DFT results

Hf2Zr2CN (Cmmm); PBEsol (remark: without LO-TO splitting); highest Γ-point phonon frequency: 618 cm⁻¹
ZrNb2WN4 (P3m1); PET-OMAD-S (machine-learned potential) (remark: without LO-TO splitting); highest Γ-point phonon frequency: 648 cm⁻¹